scalar-relativistic r2SCAN predicts that a two-atom system of uncharged Si and Ni in free space (lowest electronic state found, spin-unrestricted) has a S² expectation value at an internuclear distance of 1.1 Å of 2.01, a S² expectation value at an internuclear distance of 1.2 Å of 2.01, a S² expectation value at an internuclear distance of 1.3 Å of 2.01, a S² expectation value at an internuclear distance of 1.4 Å of 0.00, a S² expectation value at an internuclear distance of 1.5 Å of 0.00 and a S² expectation value at an internuclear distance of 1.6 Å of 0.00.
r2SCAN with HSE06 band edges gives As on O's site in rutile GeO2 in P42/mnm (remark: such peaks were too low in GaN; this method missed its lab check on levels) a PL peak position for radiative hole capture by the -1 charge state of 2.63 eV.
HSE06-D3//r2SCAN+rVV10 predicts that EtSH adsorbed on hydroxylated monoclinic HfO2(-111), with 2.3 terminal OH and 2.3 bridging OH per nm² (coverage 0.76 per nm², intact) (remark: not checked against measurements) has an adsorption energy E_ads (negative = exothermic) of -1.19 eV.
r²SCAN predicts that brittle cleavage parallel to the (10-10) crystallographic plane of hexagonal SiC in P63mc (4H polytype, cut between atomic planes 0.89 Å apart, with Si and C outermost on both sides) has an areal density of broken bonds of 12.9 per nm² and a longitudinal elastic constant normal to the plane of 528 GPa.
PBEsol on HSE06 geometries gives the oxygen vacancy in A-La2O3 (charge +1, spin 1/2, on the O site with 6 La at a mean 2.73 Å, about D3d symmetry, nucleus: La with 7 O at 2.35 to 2.75 Å, 3.82 Å from the atom with the most spin, mean of 6 alike) an integrated spin magnetization in the atom's Voronoi volume of 0.001 electrons.
r2SCAN + Boltzmann transport with a constant mean free path predicts that orthorhombic ZrSn2 in Fddd (r2SCAN structure, axes a < b < c) (remark: this method missed its lab check; the mean Hall coefficient's sign depends on the scattering that is assumed) has an initial slope dρ_H/dB of the ordinary Hall resistivity for B ∥ a at 295 K (negative if electron-like) of 2.88 ×10⁻¹⁰ m³/C, an ordinary Hall coefficient R0 at 295 K in a weak field parallel to b (negative for electron-like carriers) of 2.01 ×10⁻¹⁰ m³/C, a weak-field ordinary Hall constant at 295 K for a c-axis field (positive if hole-like) of 0.851 ×10⁻¹⁰ m³/C and an orientationally averaged weak-field ordinary Hall coefficient at 295 K of 1.92 ×10⁻¹⁰ m³/C.
harmonic transition-state theory on RPBE//rev-vdW-DF2 predicts that CH2CHCHCO(ads) → CHCHCHCO(ads) + H(ads) on the Ru(0001) surface has a log10(k1/s⁻¹), forward step, T = 200 °C of 8.7, a log10(k1/s⁻¹), forward step, T = 300 °C of 9.4, a log10(k1/s⁻¹), forward step, T = 400 °C of 9.9, a log10 of the reverse reaction rate per site in s⁻¹ at unit coverages and 300 °C of 6.3 and a base-10 logarithm of the reactive sticking coefficient at 300 °C of 0.0.
r2SCAN + SOC gives cubic Sc3TlB in Pm-3m (r2SCAN structure) a ρλ at constant λ of 19.9 ×10⁻¹⁶ Ω m².
rev-vdW-DF2 gives atomic O on the Cu(111) surface (the most weakly bound atom of an adsorbed layer of 5.9 O atoms/nm² (3 per cell), with the others left on the surface, most stable site) a lowest of the three O normal-mode frequencies in a rigid host of 399 cm⁻¹, a middle of the three vibrational frequencies of O (host atoms fixed) of 441 cm⁻¹ and a ν_max(O) (highest of 3 modes, fixed host) of 481 cm⁻¹.
PBEsol ΔSCF on r2SCAN+rVV10 geometries predicts that a Si atom (bonded to N and 3 C; one of 2 alike) of intact adsorbed SiMe3(NHSiMe3) on bare, unpassivated amorphous InGaZnO4 (coverage 0.86 per nm²) (remark: its lab check passed, but had no case like this; one small patch, and a learned potential made the glass; a bond of the surface opens) has an EB(Si 2p3/2) (adsorbate-free surface E_vac = 0, calibrated to one experimental line) of 106.58 eV.
r2SCAN + a Boltzmann size-effect model gives CrB-type ScSi in Cmcm ((110) top surface, current along [001], single crystal with fully diffuse surfaces) (remark: not checked against measurements; its bulk resistivity comes from a calculation that missed its lab check) a 295 K resistivity of a square nanowire, 5 nm × 5 nm cross-section of 16.4 uOhm cm, a 295 K resistivity of a square nanowire, 10 nm × 10 nm cross-section of 12.6 uOhm cm and a 295 K resistivity of a square nanowire, 20 nm × 20 nm cross-section of 10.6 uOhm cm.
DLPNO-CCSD(T)/CBS//B3LYP-D4 plus ωB97M-V/SMD solvation with no outer waters predicts that the aqueous equilibrium [Pd(H2O)4]²⁺ + C2H8N2 ⇌ [Pd(C2H8N2)(H2O)2]²⁺ + 2 H2O (ligand, in any protonation state: ethylenediamine) (remark: the same calculation in ωB97M-V/SMD missed its lab check; the method's mean absolute error on like measurements is 9.5 log units) has a log10 K_assoc at T = 25 °C of 34.7.
PBEsol gives Ti at the Mo/TiN coincidence phase boundary, (110) plane of Mo against the N-terminated (111) plane of TiN (one solute atom per 0.98 nm², matched at 14:13 surface cells, rotated by 0.8°, TiN strained by 0.2% and -2.7%) (remark: the same calculation in r2SCAN missed its lab check; an idealized interface, with no sites tried inside the TiN; the fracture surfaces are metastable) a Rice-Wang change in work of separation per solute atom, solute on the TiN fracture surface (negative if embrittling) of -2.77 eV.
RPBE gives S at the asymmetric 52.2° grain boundary (3 -4 0)/(2 -11 10) (Σ75) in bcc Mo (lowest arrangement found, 5.37 solute atoms per nm²) (remark: not checked against measurements; the solute changed the boundary's structure; a lower structure may exist) a segregation energy per solute, mean, from its most favourable site in bulk Mo (negative if bound) of -2.39 eV.
PBEsol gives W at the coincidence heterointerface of Rh(111) on Si-terminated 3C-SiC(111) (one solute atom per 0.75 nm², matched at 4:3 surface cells, rotated by 30°, SiC strained by 0.7% and 0.7%) (remark: the same calculation in r2SCAN missed its lab check; an idealized interface, with no sites tried inside the SiC; the conductor would break within itself first; includes a transfer of charge that parted faces wouldn't have) a Rice-Wang change in work of separation per solute atom, solute on the SiC fracture surface (negative if embrittling) of 3.63 eV.
transition-state theory on HSE06-D3(BJ)//r2SCAN+rVV10 gives the reaction O-H* + HfCp2Me2 → O-Hf(C5H5)2Me* + CH4 (HfCp2Me2 = bis(cyclopentadienyl)dimethylhafnium) at a full inhibitor layer of trimethoxy(propyl)silane (bound by Si(nPr)(OMe)3 + H* → SiC5H13O2* + CH4O; 2.8 per nm²) on amorphous SiO2 with 4.1 OH/nm² (1.45 nm² cell, gas at 10 Pa) (remark: not checked against measurements; from a constrained structure, not a true saddle; one patch of a glass that a learned potential made; the slab has a lower form; with estimated vibrations) a base-10 logarithm of the unimolecular rate constant from the adsorbed state in s⁻¹ at 250 °C of -35.2.
rev-vdW-DF2 gives the intralayer S interstitial in freestanding monolayer 2H-WS2 under 2% biaxial tensile strain (remark: the same atoms are lower as another defect; not checked against measurements) a binding energy of the free neutral atom to the sheet (positive if bound) of -2.26 eV.
PBEsol gives interstitial C in a bcc W Σ27 (1 -4 1)/(-11 -4 5) asymmetric GB with 35.4° misorientation (site ranked 1 of 77 from the most stable by a learned potential, 0.78 solute atoms per nm²) (remark: not checked against measurements; the solute changed the boundary's structure) a ΔE_seg (reference: solute at its most stable site in bulk W, negative = favourable) of -3.30 eV.
PBEsol predicts that t-ZrO2 (space group P42/nmc) co-doped with 12.5% Al and 6.25% Ge on cation sites plus 3.12% compensating V_O per O site (stress-free, one quasi-random Zr26Al4Ge2O62 cell) (remark: not checked against measurements; the tetragonal cell is distorted, and is tetragonal only on average) has a shortest lattice parameter of the pseudocubic cell of 5.028 Å, a median of the three pseudocubic lattice parameters of 5.038 Å and a longest pseudocubic lattice constant of 5.165 Å.
r2SCAN+rVV10 gives the reaction SiMe3(NMe2) → SiMe3* + NMe2* (dissociative adsorption) on unpassivated TiN(100) surface (1.16 nm² cell) (remark: this method missed its lab check on barriers; a lower path may exist; its electronic state is in doubt) a transition-state energy relative to the adsorbed state of 1.25 eV and an overall barrier height, largest energy difference between any state and a later, higher one of 1.25 eV.
rev-vdW-DF2 predicts that AlH(CH2CHCH2)* → AlH* + CH2CHCH2* on Al/Co-terminated CoAl(110) (remark: the barrier may be too low, as DFT didn't follow the whole path) has a dTS(Al-C), breaking bond of 3.05 Å, a ν_imag of the transition state (magnitude, slab frozen) of 102 cm⁻¹, a q_ads(TS), net Bader charge of 0.00 e and a change in forward activation energy on including zero-point energy of -0.02 eV.
r2SCAN on r2SCAN+rVV10 geometries gives a C atom (bonded to 3 H and Al) of intact adsorbed AlMe on hydroxylated α-Al2O3(0001) slab carrying 15.3 bridging OH groups per square nanometer of surface (coverage 0.73 per nm²) (remark: at best metastable, as a reacted form is lower; a bond of the surface opens) an initial-state Bader charge of C (no core hole) of -0.69 e, a Bader charge on C in the core-hole state, including the charge of the hole of -1.34 e and a ΔN_Bader of the adsorbate (core-hole state minus ground state, overestimates charge transfer) of 0.20.
HISS gives an O vacancy with added F near the interface of amorphous Al2O3 on bixbyite In2O3(001) (0.0 Å into the bixbyite In2O3 from interface 1) (remark: one site in one model; not checked against measurements) an energy required to remove the F atom to a free neutral atom at fixed defect charge +1 of 7.11 eV, a binding energy with respect to free atomic fluorine (positive if bound) for EF at the valence band edge of bixbyite-type In2O3 of 3.83 eV, a binding energy relative to an isolated F atom with the Fermi level at midgap of bixbyite In2O3 (positive = bound) of 5.60 eV and a F removal energy referenced to the free atom at EF = Ev + Eg of bixbyite In2O3 (positive if bound) of 6.11 eV.
B2GP-PLYP-D3(BJ)//ωB97X-D3(BJ) gives the GeCl2I + I⁺ + 2e⁻ channel in the electron ionization of gas-phase GeCl2I2 (remark: not checked against measurements) a thermodynamic threshold (T = 0 K) of 12.74 eV.